## the gas-phase dissociative electron attachment e⁻ + WF3(OH) → WF2(OH)⁻ + F
B2GP-PLYP-D3(BJ)//ωB97X-D3(BJ) results
remark: not checked against measurements
thermochemical threshold energy at 0 K: 4.45 eV

## amorphous mixed oxide of indium, gallium and zinc in the atomic proportions 2:1:1, In atom (with a share of the trapped electrons; neighbours O at 2.17, 2.30, 2.33, 2.36 and 2.43 Å; nearest metal Ga at 2.76 Å; 2.96 Å from the defect) at interstitial H (charge -1; as a hydroxyl; nearest metals Zn at 2.5 Å, Ga at 2.8 Å, In at 2.8 Å, In at 3.0 Å and In at 3.0 Å)
HSE06 ΔSCF on r²SCAN geometries results
remark: not checked against measurements; a learned potential made the glass; it may ionize in a larger cell; metals trap two of the electrons, and in HSE06 such forms are almost never as stable as charge +1; without the cell's charged background, about 0.2 eV higher per unit of positive charge
core-level In 3d binding-energy shift (relative to its element's mean in the defect-free film): -0.31 eV

## a-SiO$_{2}$ with an OH site density of 4.1 sites/nm², reaction O-H* + Hf(MeCp)2Me2 → O-Hf(MeCp)2Me* + CH4 (Hf(MeCp)2Me2 = dimethylbis(methylcyclopentadienyl)hafnium) at a full inhibitor layer of acetic acid (bound by AcOH + OH* → C2H3O2* + H2O; 3.4 per nm²), less one molecule per cell,, 1.45 nm² supercell
ωB97M-V//r²SCAN+rVV10 results
remark: not checked against measurements; one patch of a glass that a learned potential made; the slab has a lower form
reaction energy (from the separated reactants to the adsorbed products): -2.44 eV

## ordered In$_{0.75}$Al$_{0.25}$As (#215), point defect Mg$_\text{i}$, ordered alloy
DD-RSH-CAM results
remark: a further charge may be stable; a lower state may be missing; this method missed its lab check
highest stable charge: 2 e
lowest stable charge: 0.00 e

## V_N near the interfaces of Si$_{3}$N$_{4}$ on polar-terminated GaN, a-Si$_{3}$N$_{4}$/GaN(000$\bar{1}$) N-face, interface 2, 5.3 Å into the a-Si$_{3}$N$_{4}$, site bonded to 3 Si, E$_{F}$ = E$_{VBM}$(GaN), N$_{2}$ molecule reference
DFT-HSE06 results
remark: one site in one model; not checked against measurements
formation energy (charge 0): 2.95 eV
formation energy (charge -1): 5.55 eV

## 4H-SiC, point defect F$_\text{C}$, at the k site of C, total magnetic moment 0 μ_B for q = +1 and 1 μ_B for q = 0
HISS results
remark: from an extrapolated curve; such values missed their lab check
relaxation energy (charge 0, from the geometry of charge +1): 0.56 eV
Huang Rhys factor (charge 0, from the geometry of charge +1): 13

## gas-phase reaction Al(CH3O)I2 → Al(CH3O)I + I
r²SCAN+rVV10//PBE0-D3(BJ) results
remark: not checked against measurements
reaction enthalpy at 298 K: 322.5 kJ/mol

## SiO$_{2}$/Si$_{3}$N$_{4}$, N atom (bonded to 3 Si at 1.70 to 1.80 Å; 5.7 Å into the amorphous Si3N4 from the interface) in a stack
DFT-HSE06 results
remark: one small model of the interface
intrinsic-atomic-orbital (IAO) charge of N (ground state): -1.13 e